* Ca2Ga3 [Fdd2], interstitial F: r2SCAN F binding energy (one added atom) 4.45 eV, V(host + one F atom) − V(host) 11.2 Å3, net cell magnetic moment change ΔM for one added F atom 0.00 μ_B
* zinc aluminum telluride Zn₃Al₂Te₆ [R3]: r2SCAN shear elastic modulus 21 GPa, Young modulus 53 GPa
* In15RhTe8S16 [Cm]: HSEsol calculated bandgap energy 1.27 eV
* cesium potassium aluminum antimonide Cs₆K₃AlSb₄ [P6₃/mmc], (101̄2) surface plane: r2SCAN (remark: on (10−12), C next to Cs, H to Cs and Sb) ΔE‡_diss(CH₄*, r²SCAN) 1.51 eV, Ea(CH₄(g) dissociative adsorption, r2SCAN) 1.431 eV, energy of the CH₄ dissociation transition state with the r2SCAN functional 1.43 eV
* Lu-Ag-Al compound Lu₂AgAl₃ [R3̄m], (022̄1) surface plane: the study of adsorption in HSE06 (starting from r2SCAN's structures) adsorption energy E_ads of OH calculated with the HSE06 hybrid functional -2.01 eV, adsorption energy E_ads of Cl at the HSE06 level -2.45 eV, ΔE_ads(Cl) − ΔE_ads(OH) (HSE06) -0.44 eV
* Ru2TiGe [Fm-3m], (110) surface: r2SCAN work function φ 4.36 eV
* BN₃₀Sc₂₀Ti₂₀ [Cm], non-spin-polarized: r2SCAN formation energy -1.80 eV atom⁻¹
* rhombohedral bismuth telluride: r2SCAN, of the electrons alone, at long wavelengths double refraction 1.066, n 4.784 [experiment: refractive index = 9 (at 15000 nm)]